DFT results

orthorhombic Cu6Ag (space group Immm), (010)-oriented surface, 8.7 Å film by vdW-DF-cx -> DOS near E_F (about ±0.2 eV) 0.279 states/eV per atom
tetragonal BiCa2As (space group P4/mmm), (110)-oriented surface, 7.5 Å film by HLE17 -> DOS near E_F (about ±0.2 eV) 0.673 states/eV per atom